## a-In-Zn-O (cation ratio In:Zn = 1:5), Zn atom (neighbours O at 1.86, 1.94 and 1.98 Å; nearest metal Zn at 2.62 Å; 2.21 Å from the defect) at an O vacancy holding one H (charge 0; as H on metal; the missing O was bonded to 1 In and 2 Zn; nearest metals In at 1.7 Å, Zn at 2.2 Å, Zn at 2.5 Å, Zn at 2.6 Å and Zn at 3.1 Å)
LAK on r2SCAN geometries results
remark: not checked against measurements; a learned potential made the glass; the isotropic part lacks core polarization; this form is never the stable one in HSE06
isotropic ⁶⁷Zn hyperfine coupling: -0.6 MHz
principal ⁶⁷Zn hyperfine value (smallest in size): -5.0 MHz
principal ⁶⁷Zn hyperfine value (middle in size): -8.5 MHz
principal ⁶⁷Zn hyperfine value (largest in size): 11.7 MHz

## RhZn in Pm-3m, at the r2SCAN equilibrium geometry
r2SCAN + Boltzmann transport with a constant mean free path results
remark: this method missed its lab check
ordinary weak-field Hall coefficient at 295 K (negative if electron-like): 1.59 ×10⁻¹⁰ m³/C

## ordered Ga0.125Al0.875N in Cm, substitutional Pt on the Al site (Pt(Al)), alloy with ordered site occupancy, 2a crystallographic site with 4 adjacent nitrogen atoms, 1.90 Å away on average
DD-RSH-CAM results
remark: a charge may not be stable
highest stable charge: 3 e

## monoclinic HfO2, substitutional P on the Hf site (P(Hf)), total magnetic moment 1 μB for q = 0 and 0 μB for q = -1
r2SCAN + one-dimensional multiphonon theory with HSE06 coupling results
remark: one charge is never the lowest (negative U); the host also self-traps holes; other routes probably dominate; such values missed their lab check badly, and real capture can be far faster
direct multiphonon capture cross-section at 300 K (hole capture at charge -1): 7.7e-16 cm²

## amorphous In-Ga-Zn-O (In:Ga:Zn = 2:1:1), In atom (bonded to 6 O at 2.11 to 2.39 Å), quenched, defect-free, sample ID 4
LAK on r2SCAN geometries results
remark: such values missed their lab check, which had only other elements; a learned potential made the glass; the sign means little, as η is near 1
quadrupole coupling C_Q of ¹¹⁵In: -161 MHz

## C2 on the (10-11) surface of ruthenium
rev-vdW-DF2 results
shortest bond from adsorbate C to surface Ru: 2.04 Å
C-C bond length within the adsorbate: 1.40 Å

## a-Al2O3 (7.2 OH/nm²), reaction Ru(tmm)(CO)3 → Ru(tmm)(CO)2* + CO (Ru(tmm)(CO)3 = tricarbonyl(trimethylenemethane)ruthenium) at a full inhibitor layer of bis(dimethylamino)dimethylsilane (bound by SiMe2(NMe2)2 + H* → SiC4H12N* + C2H7N; 1.8 per nm²), less one molecule per cell,, in-plane cell area 1.11 nm², pressure of the gas 10 Pa
transition-state theory on HSE06-D3(BJ)//r2SCAN+rVV10 results
remark: not checked against measurements; one patch of a glass that a learned potential made; the slab has a lower form; with estimated vibrations
Arrhenius activation energy of desorption of the gaseous product (250 °C): 0.29 eV
log10 of the rate constant of desorption of the gaseous product in s⁻¹ (250 °C): 11.7

## gas-phase reaction Y(EtCp)3 + H2O → Y(EtCp)2(OH) + EtCpH
ωB97M-V//PBE0-D3(BJ) results
remark: not checked against measurements; the saddle lies below the separated products; the barrier from the reactants' complex may be much higher
activation enthalpy at 298 K (one step, from separated reactants): 6.3 kJ/mol
Gibbs energy of activation at 298 K and 1 bar (one step, from separated reactants): 54 kJ/mol
Gibbs energy of activation at 500 K and 1 bar (one step, from separated reactants): 88 kJ/mol
Gibbs energy of activation at 700 K and 1 bar (one step, from separated reactants): 120 kJ/mol

## gaseous dibromosilane (SiH2Br2), Br atom (bonded to Si; one of 2 alike), isolated molecule
r2SCAN ΔSCF on r2SCAN+rVV10 geometries results
core-level Br 3d5/2 binding energy (from the vacuum level, calibrated to one measured line): 76.46 eV
core-level Br 3d5/2 binding-energy shift (relative to Br bonded to H in gaseous HBr): -0.90 eV
initial-state part of the Br 3d5/2 shift (relative to Br bonded to H in gaseous HBr): -0.04 eV
final-state (screening) part of the Br 3d5/2 shift (relative to Br bonded to H in gaseous HBr): -0.86 eV

## TaBr5* + H* -> TaBr4* + HBr* step on the Si-terminated TaSi2(10-12) slab
optB88-vdW//rev-vdW-DF2 results
remark: the same calculation in rev-vdW-DF2 missed its lab check; the barrier may be far too high, as the path may not begin at the reactant's lowest pose
activation barrier from the separately adsorbed reactants: 1.22 eV

## gas-phase dissociative electron attachment e⁻ + MoMeCl → MoMe + Cl⁻
ωB97M-V//ωB97X-D3(BJ) results
remark: not checked against measurements
thermochemical threshold energy at 0 K: 0.51 eV

## melt-quenched amorphous InGaZnO4 (quench rate 3 K/ps), O vacancy (charge +2)
DFT-r2SCAN results
remark: not checked against measurements; a learned potential made the glass; without the cell's charged background, about 0.2 eV higher per unit of positive charge; with the core hole its sign may differ; some sites aren't minima in HSE06; some sites include a lasting rearrangement of the glass
initial-state O 1s binding-energy shift (averaged over the O within 4 Å of the defect, relative to the same atoms without it, mean over 28 sites): 0.19 eV
initial-state O 1s binding-energy shift (averaged over the O within 4 Å of the defect, relative to the same atoms without it, lowest of 28 sites): -0.21 eV
initial-state O 1s binding-energy shift (averaged over the O within 4 Å of the defect, relative to the same atoms without it, highest of 28 sites): 0.42 eV